Calculated properties

1. cubic Mg₂Si: HSE06 computed energy band gap 0.56 eV [measured: band gap = 0.77 eV (cubic)]